DFT results

intact Al–O bond near the amorphous Al2O3/amorphous InGaZnO4 interface, 0.8 Å into the amorphous Al2O3 from interface 2, total charge 0, reaction: Al-O + H2 → Al-H + H-O by HISS + transition-state theory with a kT/h prefactor (remark: one path at one site in one model; not checked against measurements) → log10 k_f (k_f in s⁻¹, ZPE-corrected) at 125 °C 4.0, log10 k_f (k_f in s⁻¹, ZPE-corrected) at 400 °C 7.9
Cu(111) (clean surface), reaction [C12H28NSi]* + HfCl4 → Cl* + [C12H28NSi]HfCl3* at a full inhibitor layer of (dimethylamino)dimethyl(octyl)silane (bound by SiMe2(nOct)(NMe2) → SiC12H28N* + ½ H2; 1.3 per nm²), in-plane cell area 1.48 nm² by r2SCAN+rVV10 → QTAIM charge of the reacting Cu atom at the transition state 0.11 e, QTAIM charge of the reacting N atom at the transition state -1.44 e, QTAIM charge of the reacting Hf atom at the transition state 2.40 e, QTAIM charge of the reacting Cl atom at the transition state -0.65 e
the reaction Ti(N(CH3)2)3(NH2)(Cp)* → Ti(N(CH3)2)2(NH2)(Cp)* + N(CH3)2* on N/Ti-terminated TiN(100) by harmonic transition-state theory on r2SCAN+rVV10//rev-vdW-DF2 (remark: the same calculation in rev-vdW-DF2 missed its lab check on barriers) → log10 of the forward rate constant in s⁻¹ at 200 °C 8.9, log10 of the forward rate constant in s⁻¹ at 300 °C 10.1, log10 of the forward rate constant in s⁻¹ at 400 °C 10.9, log10 of the backward rate constant in site⁻¹ s⁻¹ at 300 °C and unit coverages -3.7
La2Ir3Ge5 (Ibam), r2SCAN structure, axes c < a < b by LAK → areal ballistic conductance for transport normal to the (111) plane 0.229 ×10¹⁵ S/m²
amorphous indium gallium zinc oxide (In:Ga:Zn = 3:2:1 in atomic ratio) with interstitial oxygen, at a site where it rests at charge 0 as a peroxide ion, with O bonded to In at 2.13 Å, and O bonded to In at 2.26 Å, In at 2.36 Å, In at 2.37 Å by r2SCAN (remark: a learned potential made the glass; not checked against measurements, and a related check on crystals missed; a single hole may be bound too weakly; one site in one model) → effective correlation energy U -0.97 eV
Mo(110) with adsorbed SiH3Br by r2SCAN+rVV10//rev-vdW-DF2 (remark: the same calculation in rev-vdW-DF2 missed its lab check on binding energies; some starts fell apart, so it may be short-lived) → Gibbs adsorption energy within the harmonic approximation at 200 °C and 10 Pa -1.70 eV, Gibbs adsorption energy within the harmonic approximation at 300 °C and 10 Pa -1.44 eV, Gibbs adsorption energy within the harmonic approximation at 400 °C and 10 Pa -1.19 eV
gas-phase reaction Sb(vinyl)Cl2 → SbCl2 + vinyl by ωB97M(2)//PBE0-D3(BJ) (remark: not checked against measurements) → bond dissociation enthalpy at 298 K 283.0 kJ/mol
clean p(2×2)-reconstructed Ge(100) surface with asymmetric (buckled) dimers after uptake of 9.4 O atoms/nm², removal of one surface atom as Ge(g), 1.28 nm² slab cell by RPBE//r2SCAN+rVV10 (remark: not checked against measurements; a rebuilt layer, which a real surface needn't reach; an upper bound) → removal energy at the easiest site found, with any ligands taken from the surface 3.94 eV
the gas-phase reaction SnMe3(NC4H8) → SnMe3 + NC4H8, NC4H8: pyrrolidino by r2SCAN-D4//PBE0-D3(BJ) (remark: not checked against measurements) → bond dissociation enthalpy at 298 K 230.5 kJ/mol
gas-phase reaction IrO2 → IrO + O by ωB97M(2)//PBE0-D3(BJ) (remark: not checked against measurements; spin-orbit coupling is treated only roughly) → molar reaction enthalpy at 298 K 581.2 kJ/mol
amorphous indium gallium oxide (1:1 In:Ga) with one O replaced by N, charge -1, as a nitride ion, with N bonded to Ga at 1.94 Å, Ga at 1.94 Å, In at 2.15 Å, In at 2.46 Å by r2SCAN (remark: a learned potential made the glass) → highest harmonic frequency from a partial Hessian of the defect atoms only 642 cm⁻¹, net charge on that N (Bader partitioning) -1.57 e
O on As's site in free-standing monolayer arsenene (buckled honeycomb) by HSE06 (remark: such values missed their lab check) → acceptor ionization energy (0/1-) 1.77 eV, trap depth E_c − E_t (0/1-) 0.50 eV, CTL (0/-1) w.r.t. vacuum -4.09 eV
amorphous InGaZnO4 with a low mass density of 4.75 g cm⁻³, O atom (bonded to 1 In and 2 Ga; 3.10 Å from the defect) at interstitial H (charge +1; as a hydroxyl; nearest metals Ga at 2.4 Å, In at 2.7 Å, Ga at 3.3 Å, Zn at 3.5 Å and Ga at 3.7 Å) by r2SCAN (remark: not checked against measurements; a learned potential made the glass; without the cell's charged background, about 0.2 eV higher per unit of positive charge; with the core hole its sign may differ) → initial-state O 1s core-level shift (CLS) from the mean O binding energy in the defect-free film -0.09 eV, initial-state O 1s core-level binding energy shift relative to the same atom in the defect-free structure 0.04 eV
B* on Ni/Si-terminated NiSi(111), axes b < a < c, 1.3 B atoms/nm², most stable site by RPBE on rescaled rev-vdW-DF2 geometries (remark: the same calculation in rev-vdW-DF2 missed its lab check on pure metals) → adsorption energy for BH3(g) + * → B* + 3/2 H2(g) (negative if exothermic) -0.80 eV
Ga-doped stepped Ru(10-15) (one dopant atom on the Ru site 3.9 Å below the surface) by rev-vdW-DF2 (remark: this method missed its lab check on pure metals) → ΔE for host + GaH3(g) → host with Ga in place of one Ru + 3/2 H2(g) + Ru(s) -1.56 eV
B1-phase Zn0.67Mg0.33O with Ga occupying 12.5% of the cation sites and 6.25% of the cation sites vacant for charge compensation, zero stress, one Zn23Mg16Ga6O48 special quasirandom structure (SQS) by LDA (remark: the same calculation in HSE06 missed its lab check) → calculated electronic band gap (counting any defect levels) 1.83 eV
Si-doped antipolar o-HfO2 (Pbca) with Si on 6.25% of cation sites and 1.56% of O sites vacant without charge compensation, zero stress, one Hf30Si2O63 special quasirandom structure (SQS) by LDA (remark: not checked against measurements) → energy relative to the polar orthorhombic Pca2_1 phase 2.0 meV per formula unit
layer-ordered wurtzite GaN with Sc on 50% of cation sites, filling one basal plane after the next adjacent one, unstrained single-domain Ga24Sc24N48 supercell by LDA (remark: the same calculation in r2SCAN+rVV10 missed its lab check) → piezoelectric coefficient d33 9.6 pm/V, piezoelectric coefficient d31 -4.1 pm/V, piezoelectric coefficient d15 -5.8 pm/V, substrate-clamped piezoelectric response d33,f along c 5.35 pm/V
wet-etch step in which aqueous HF2⁻ and NH4⁺ together break the Si-O bond of the SiO2 model Si(OH)2F-OSi(OH)3, associative mechanism, not the lowest pathway located, 3 additional explicit waters, preformed etchant complex at 1 mol/L by ωB97M-V/SMD//B3LYP-D4 (remark: this method missed its lab check) → Gibbs energy of activation at 25 °C taken as the largest increase from the reactants or any preceding minimum 48.9 kJ/mol
wurtzite ZnO (P63mc), C on Zn's site, in the growth that favours it most, with chemical potentials relative to the elements of 0 eV for C and -0.99 eV for Zn by r2SCAN with HSE06 band edges + a hydrogenic model with r2SCAN's band mass (remark: not checked against measurements) → formation energy E_f of the defect with charge +1 for a Fermi level at the top of the valence band 1.30 eV, formation energy E_f of the defect with charge 0 for a Fermi level at the top of the valence band 3.81 eV
H⁺ release from aqueous [Mo(OH)3(H2O)3]⁺ to form dissolved [Mo(OH)4(H2O)2] by PBE0-D3(BJ)/SMD//B3LYP-D4 with no outer waters and a literature proton hydration energy (remark: the same calculation in ωB97M-V/SMD missed its lab check; the method's mean absolute error on like measurements is 4.1 log units) → acid dissociation constant (pKa) at 25 °C 4.3
Σ53 (720)[001] symmetric tilt grain boundary in fcc Ir by LAK + Landauer transport (remark: the same calculation in r2SCAN missed its lab check) → RA product 0.844 fΩ m², mean electron reflection probability 62.9 %, area-normalised Landauer conductance, G/A 0.7454 ×10¹⁵ S/m²
hydroxylated (0001) surface of α-Al2O3 at a bridging OH coverage of 15.3 nm⁻², loss peak (mostly the O-H stretch of OH bonded to two Al; the higher in wavenumber of 2 such) in the infrared difference spectrum (after less before, reacting groups only, field normal to the surface, 20 cm-1 line width) of the step O-H* + HfI4 → O-HfI3* + HI, 1.4 nm² per periodic cell by r2SCAN+rVV10 (remark: such values missed their lab check in r2SCAN+rVV10; the product may have lower forms) → ω_harm 3865 cm⁻¹
Gd-substituted wurtzite GaN (33.3% cation-site substitution), (0001) film, 0% epitaxial strain, one Ga32Gd16N48 SQS supercell, single-domain state by r2SCAN (remark: not checked against measurements) → 33 component of the piezoelectric stress tensor e 1.52 C/m2, 31 component of the piezoelectric stress tensor e -0.64 C/m2, 15 component of the piezoelectric stress tensor e -0.35 C/m2, e31,f piezoelectric coefficient of a substrate-clamped film -1.41 C/m2
amorphous indium gallium zinc oxide (In:Ga:Zn = 10:1:1 in atomic ratio) with interstitial oxygen, peroxide dumbbell when relaxed at charge 0, O–In 2.12 Å and O–Ga 2.15 Å at one end, O–In 2.17/2.18 Å at the other by HISS (remark: a learned potential made the glass; not checked against measurements, and a related check on crystals missed; one site in one model) → trap depth E_c − E_t (0/2-) 1.07 eV, trap level E_t − E_v (0/2-) 1.84 eV
diamond cubic Si (Fd-3m), Be on Si's site, net spin 0 μB at charge 0 and 1 μB at charge -1 by HISS (remark: the spin is unsure; a lower electronic state was found; such values missed their lab check) → vertical optical emission energy, conduction band to defect, charge 0 before capture 1.03 eV, vertical photoionization energy for electron emission from charge state -1 1.40 eV, vertical photoionisation energy for hole release from charge state 0 0.39 eV
the gas-phase protolysis SiH3N(CH3)2 + HCl → SiH2ClN(CH3)2 + H2 by ωB97M-V//ωB97X-D3(BJ) → transmission coefficient κ (Eckart tunneling, highest TS, 100 °C) 1.4, transmission coefficient κ (Eckart tunneling, highest TS, 200 °C) 1.2, transmission coefficient κ (Eckart tunneling, highest TS, 300 °C) 1.1, transmission coefficient κ (Eckart tunneling, highest TS, 400 °C) 1.1
one Cl atom replacing one O atom in amorphous In-Ga-Zn oxide (In:Ga:Zn atomic ratio 1:3:6), Fermi level at the conduction-band minimum, relative to ½Cl2 and ½O2 by HISS (remark: a learned potential made the glass; not checked against measurements) → site-to-site standard deviation of the formation energy in charge state +1 0.83 eV
gaseous Hdmpd, name: 2,4-dimethyl-1,3-pentadiene by ωB97M-V//ωB97X-D3(BJ) → vertical ionization energy 8.33 eV, adiabatic IP 7.82 eV
cubic scandium oxide (Ia-3, no. 206), substitutional Al impurity at the Sc site, lowest-energy structure taken separately for each charge by DD-r2SCAN (remark: not checked against measurements) → relaxation volume in charge state 0 -8.4 Å^3, strain derivative of the formation energy in charge state 0 under tensile biaxial strain in the (001) plane 112 meV/%, strain sensitivity of the defect formation energy under [110] uniaxial tensile stress, signed minimum over orientations (q = 0) 36 meV/%, strain sensitivity of the defect formation energy under [110] uniaxial tensile stress, signed maximum over orientations (q = 0) 50 meV/%
HfO2 (P21/c), baddeleyite structure, axes a < b < c, β = 100°, in compression along [001], other stresses relaxed by r2SCAN (remark: the structure may change to another form before the highest stress; past the first instability in r2SCAN) → effective elastic modulus of the slowest sound wave at a compressive strain of 30% -88.9 GPa
SiCl2CH3* dissociation to CH3* and SiCl2* on the silicon-terminated hexagonal MoSi2(10-11) surface by rev-vdW-DF2 (remark: this method missed its lab check) → transition-state energy relative to the adsorbed reactant 0.60 eV